formula  space group  system  measured  method  result
YScPt  P-62m  (10-10) surface plane, 18.3 Å film  -  r2SCAN meta-GGA  surface energy σ 1.31 J/m^2
Sc4GeTe3  Cmmm  point defect Br_Te (site 2 of 2), 1 in 12  -  HSEsol  mean density of states in a window of roughly ±0.4 eV centred on EF 0.400 states/eV per atom
Ge3As2P  C2/m  ultrathin sheet, 2 layers  -  HSE12s  CBM depth below vacuum 3.80 eV
ZrTe3  P21/m  ultrathin sheet, 2 layers  bulk ZrTe3 (monoclinic, P21/m): band gap = 0 eV (a metal, no gap)  HSE06+D3(BJ)  calculated bandgap 0.00 eV
Pd2NiAu  R-3m  (11-20) surface plane, 5.5 Å film  -  r²SCAN+rVV10  workfunction 4.87 eV
NiAs-type PtSn  -  -  -  DFT (PBEsol)  mean density of states in a window of roughly ±0.4 eV centred on EF 0.333 states/eV per atom
Ag8Ga  I4/mmm  -  -  DFT (PBEsol)  lowest zone-centre optic mode frequency (negative when imaginary) 82.90 cm⁻¹
GaAl6P4As3  Imm2  -  -  r2SCAN meta-GGA  unit cell dimension a 3.935 Å; b-axis length 27.54 Å; c-axis lattice parameter 5.555 Å